First-principles data

According to MACE-MPA-0 (machine-learned potential), Sc3PtNi2 (P4/mmm) has a polycrystalline shear modulus in the Voigt-Reuss-Hill approximation of 44.00 GPa, a Young's modulus E in the Hill approximation of 117.1 GPa, a single-crystal elastic constant C11 of 169.4 GPa, a single-crystal elastic constant C12 of 83.78 GPa, a single-crystal elastic constant C13 of 87.91 GPa and a single-crystal elastic constant C33 of 179.8 GPa.

At the PET-OMAD-S (machine-learned potential) level, SrMg3 (Fm-3m, cubic) shows a polycrystalline shear modulus in the Voigt-Reuss-Hill approximation of 12.72 GPa, a Young's modulus E in the Hill approximation of 33.03 GPa, a single-crystal elastic constant C11 of 35.01 GPa, a single-crystal elastic constant C12 of 23.46 GPa, a single-crystal elastic constant C44 of 21.43 GPa and a ν_H of 0.298.

At the PET-OMAD-S+D3(BJ) (machine-learned potential) level, ScGeSe3 (R-3, rhombohedral) shows a polycrystalline shear modulus in the Voigt-Reuss-Hill approximation of 31.01 GPa, a Young's modulus E in the Hill approximation of 74.43 GPa, a single-crystal elastic constant C11 of 119.2 GPa, a single-crystal elastic constant C12 of 21.17 GPa, a single-crystal elastic constant C13 of 13.72 GPa and a single-crystal elastic constant C33 of 59.19 GPa.

At the PET-MAD-S 1.6 (machine-learned potential) level, AgScS2 (P3m1, trigonal) shows a polycrystalline shear modulus in the Voigt-Reuss-Hill approximation of 17.76 GPa, a Young's modulus E in the Hill approximation of 49.17 GPa, a single-crystal elastic constant C11 of 109.2 GPa, a single-crystal elastic constant C12 of 45.35 GPa, a single-crystal elastic constant C13 of 51.97 GPa and a single-crystal elastic constant C33 of 120.3 GPa.

According to LDA, calcium indium oxide (Fd-3m, cubic) has a polycrystalline shear modulus in the Voigt-Reuss-Hill approximation of 39.08 GPa, a Young's modulus E in the Hill approximation of 107.3 GPa, a single-crystal elastic constant C11 of 168.3 GPa, a single-crystal elastic constant C12 of 125.9 GPa and a single-crystal elastic constant C44 of 58.85 GPa.

At the GGA-PBEsol level, PbAg4SiS6 (Cm, monoclinic) shows a polycrystalline shear modulus in the Voigt-Reuss-Hill approximation of 12.28 GPa, a Young's modulus E in the Hill approximation of 34.41 GPa, a highest Γ-point phonon frequency of the simulation cell of 511.5 cm⁻¹, a ΔE_mix vs. Cmc21 Ag2PbS3 and Cmc21 Ag2SiS3 of 3.551 meV atom⁻¹, a ν_H of 0.401 and a polycrystalline P-wave velocity of 3.748 km/s.

At the GGA-PBEsol level, Hg5S4Se (I-4, tetragonal) shows a polycrystalline shear modulus in the Voigt-Reuss-Hill approximation of 15.43 GPa, a Young's modulus E in the Hill approximation of 42.54 GPa, a single-crystal elastic constant C11 of 74.78 GPa, a single-crystal elastic constant C12 of 47.23 GPa, a single-crystal elastic constant C13 of 52.94 GPa and a single-crystal elastic constant C33 of 69.21 GPa.

At the PET-MAD-S 1.6 (machine-learned potential) level, ZnSn2MgTe4 (C2/m, monoclinic) shows a polycrystalline shear modulus in the Voigt-Reuss-Hill approximation of 18.65 GPa, a Young's modulus E in the Hill approximation of 49.05 GPa, a ν_H of 0.315, a polycrystalline P-wave velocity of 3.364 km/s, a S-wave velocity of the polycrystalline material of 1.748 km/s and a Debye temperature Θ_D from the average sound velocity of 190.7 K.

According to PET-MAD-S 1.6 (machine-learned potential), Al2Cu2Te3Se (C2, monoclinic) has a polycrystalline shear modulus in the Voigt-Reuss-Hill approximation of 24.44 GPa, a Young's modulus E in the Hill approximation of 63.92 GPa, a highest Γ-point phonon frequency of the simulation cell of 332.4 cm⁻¹, a ν_H of 0.308, a polycrystalline P-wave velocity of 4.130 km/s and a S-wave velocity of the polycrystalline material of 2.177 km/s.

At the GGA-PBEsol level, Li6Br2ICl3 (P1, triclinic) shows a polycrystalline shear modulus in the Voigt-Reuss-Hill approximation of 6.87 GPa, a Young's modulus E in the Hill approximation of 18.65 GPa, a highest Γ-point phonon frequency of the simulation cell of 383.6 cm⁻¹, a ΔE_mix vs. Imm2 Li3BrI2 and Imm2 Li3BrCl2 of 7.932 meV atom⁻¹, a ν_H of 0.358 and a polycrystalline P-wave velocity of 3.468 km/s.

According to MACE-MPA-0 (machine-learned potential), ZrKO3 (C2/m, monoclinic) has a polycrystalline shear modulus in the Voigt-Reuss-Hill approximation of 38.31 GPa, a Young's modulus E in the Hill approximation of 101.2 GPa, a ν_H of 0.321, a polycrystalline P-wave velocity of 6.107 km/s, a S-wave velocity of the polycrystalline material of 3.135 km/s and a Debye temperature Θ_D from the average sound velocity of 422.1 K.

According to PET-MAD-S 1.6+D3(BJ) (machine-learned potential), K3HCl2 (P-3m1) has a polycrystalline shear modulus in the Voigt-Reuss-Hill approximation of 10.87 GPa, a Young's modulus E in the Hill approximation of 27.00 GPa, a single-crystal elastic constant C11 of 30.22 GPa, a single-crystal elastic constant C12 of 9.40 GPa, a single-crystal elastic constant C13 of 12.82 GPa and a single-crystal elastic constant C33 of 26.82 GPa.

According to MACE-MPA-0 (machine-learned potential), Na5InO4 (C2/m) has a polycrystalline shear modulus in the Voigt-Reuss-Hill approximation of 22.72 GPa, a Young's modulus E in the Hill approximation of 58.16 GPa, a highest Γ-point phonon frequency of the simulation cell of 480.1 cm⁻¹, a ν_H of 0.280, a polycrystalline P-wave velocity of 4.969 km/s and a S-wave velocity of the polycrystalline material of 2.747 km/s.

According to PET-OMat-S (machine-learned potential), Hg3BeMg2Te6 (P3m1, trigonal) has a polycrystalline shear modulus in the Voigt-Reuss-Hill approximation of 13.33 GPa, a Young's modulus E in the Hill approximation of 35.59 GPa, a single-crystal elastic constant C11 of 54.51 GPa, a single-crystal elastic constant C12 of 27.00 GPa, a single-crystal elastic constant C13 of 23.76 GPa and a single-crystal elastic constant C33 of 65.00 GPa.

According to PET-OMat-S (machine-learned potential), WSnSrO6 (P312, trigonal) has a polycrystalline shear modulus in the Voigt-Reuss-Hill approximation of 38.88 GPa, a Young's modulus E in the Hill approximation of 101.5 GPa, a single-crystal elastic constant C11 of 201.8 GPa, a single-crystal elastic constant C12 of 100.3 GPa, a single-crystal elastic constant C13 of 47.81 GPa and a single-crystal elastic constant C33 of 86.79 GPa.

At the MACE-MPA-0 (machine-learned potential) level, MgSc2In (Pmmm) shows a polycrystalline shear modulus in the Voigt-Reuss-Hill approximation of 24.58 GPa, a Young's modulus E in the Hill approximation of 63.88 GPa, a ν_H of 0.299, a polycrystalline P-wave velocity of 4.553 km/s, a S-wave velocity of the polycrystalline material of 2.436 km/s and a Debye temperature Θ_D from the average sound velocity of 285.0 K.

According to PET-OMat-S (machine-learned potential), ScTiCu4Al2 (P4/mmm) has a polycrystalline shear modulus in the Voigt-Reuss-Hill approximation of 53.13 GPa, a Young's modulus E in the Hill approximation of 138.7 GPa, a single-crystal elastic constant C11 of 211.6 GPa, a single-crystal elastic constant C12 of 43.41 GPa, a single-crystal elastic constant C13 of 99.61 GPa and a single-crystal elastic constant C33 of 158.2 GPa.

According to PET-OMat-S (machine-learned potential), IrCoLuGe2 (I-4m2, tetragonal) has a polycrystalline shear modulus in the Voigt-Reuss-Hill approximation of 63.26 GPa, a Young's modulus E in the Hill approximation of 165.4 GPa, a single-crystal elastic constant C11 of 210.8 GPa, a single-crystal elastic constant C12 of 107.2 GPa, a single-crystal elastic constant C13 of 101.2 GPa and a single-crystal elastic constant C33 of 247.0 GPa.

At the GGA-PBEsol level, In3GaAl3As7 (R3m) shows a polycrystalline shear modulus in the Voigt-Reuss-Hill approximation of 33.20 GPa, a Young's modulus E in the Hill approximation of 84.84 GPa, a single-crystal elastic constant C11 of 113.2 GPa, a single-crystal elastic constant C12 of 40.67 GPa and a single-crystal elastic constant C13 of 34.90 GPa.

At the SevenNet-0 (machine-learned potential) level, ZrSr2Ba4O8 (I4/mmm, tetragonal) shows a polycrystalline shear modulus in the Voigt-Reuss-Hill approximation of 37.30 GPa, a Young's modulus E in the Hill approximation of 96.33 GPa, a highest Γ-point phonon frequency of the simulation cell of 528.3 cm⁻¹, a ΔE_mix vs. Fm-3m Sr6ZrO8 and Fm-3m Ba6ZrO8 of 33.93 meV atom⁻¹, a ν_H of 0.291 and a polycrystalline P-wave velocity of 4.958 km/s.

According to GGA-PBEsol, MnPbF6 (R-3m, rhombohedral) has a polycrystalline shear modulus in the Voigt-Reuss-Hill approximation of 19.75 GPa, a Young's modulus E in the Hill approximation of 53.85 GPa, a single-crystal elastic constant C11 of 80.89 GPa, a single-crystal elastic constant C12 of 55.81 GPa, a single-crystal elastic constant C13 of 46.40 GPa and a single-crystal elastic constant C33 of 143.4 GPa.

According to GGA-PBEsol, Cd5S4Te (P3m1) has a polycrystalline shear modulus in the Voigt-Reuss-Hill approximation of 15.48 GPa, a Young's modulus E in the Hill approximation of 42.49 GPa, a single-crystal elastic constant C11 of 77.39 GPa, a single-crystal elastic constant C12 of 47.34 GPa, a single-crystal elastic constant C13 of 40.31 GPa and a single-crystal elastic constant C33 of 87.47 GPa.

According to PET-OMAD-S (machine-learned potential), V2ScYO8 (I-4m2, tetragonal) has a polycrystalline shear modulus in the Voigt-Reuss-Hill approximation of 50.53 GPa, a Young's modulus E in the Hill approximation of 135.4 GPa, a highest Γ-point phonon frequency of the simulation cell of 917.0 cm⁻¹, a ΔE_mix vs. I41/amd YVO4 and I41/amd ScVO4 of 14.24 meV atom⁻¹, a ν_H of 0.340 and a polycrystalline P-wave velocity of 7.160 km/s.

At the MACE-MPA-0 (machine-learned potential) level, Ta2GeP (Pc, monoclinic) shows a polycrystalline shear modulus in the Voigt-Reuss-Hill approximation of 92.38 GPa, a Young's modulus E in the Hill approximation of 235.9 GPa, a highest Γ-point phonon frequency of the simulation cell of 293.8 cm⁻¹, a ν_H of 0.277, a polycrystalline P-wave velocity of 5.073 km/s and a S-wave velocity of the polycrystalline material of 2.819 km/s.